α-Si3N4 (P31c) was studied in r2SCAN meta-GGA, where its reflectivity at 58.4 nm (TDDFT) equals 29.0 %, its reflectivity at 30.4 nm (TDDFT) equals 0.90 %, its TDDFT absorption depth at 58.4 nm equals 6.7 nm and its TDDFT absorption depth at 30.4 nm equals 30.9 nm.